When zirconium diselenide (P3̄m1) (-3% uniaxial deformation along [112̄0]) is calculated with DFT (LDA), the lowest optical-branch frequency at the BZ center (negative for an imaginary mode) is 113.1 1/cm.

We ran DFT-PBEsol on La₂Mn₂I (P6̄m2) and found that its N(E) within ~0.2 eV of E_F is 1.075 states/eV per atom.

When Li₃BaGaTe₄ (P4̄3m) is calculated with DFT-PBEsol, the G_VRH is 2.39 GPa, the Young's modulus (Voigt–Reuss–Hill average) is 6.99 GPa, the elastic stiffness c11 is 44.30 GPa, the elastic stiffness c12 is 23.89 GPa and the elastic stiffness c44 is 0.31 GPa.

We ran DFT-PBEsol on Pb₂CGe (P3m1) and found that its crystal density is 8.492 g/cm³, its average nearest-neighbor distance ⟨d_NN⟩ is 2.438 Å, its a-axis lattice constant is 4.042 Å, its lattice parameter c is 13.79 Å and its average distance from the Pb site to its first coordination shell is 2.477 Å.

When ScGaO3 (R3c) is calculated with DFT-PBEsol, the volume is 10.6 Å³ per atom.

We ran PET-MAD-S 1.6 (machine-learned potential) on Na₃V₆N₁₁ (P4bm) (biaxial ε_∥ = +1.2%, (100) plane) and found that its volume is 14.4 Å³ per atom.

When Ge₃Hf₃N₈ (P6̄) (biaxial ε_∥ = +1%, (0001) plane) is calculated with PET-OMat-S (machine-learned potential), the volume is 15.1 Å³ per atom.

When rhenium (P6₃/mmc) (+2% uniaxial deformation along [0001]) is calculated with DFT-PBEsol, the N(E) within ~0.2 eV of E_F is 0.685 states/eV per atom, the average electron speed at the Fermi level is 5.686 10⁵ m/s, the ΔE vs. the undeformed cell is 10.39 meV per atom and the uniaxial tensile stress (negative in compression) is 11.63 GPa.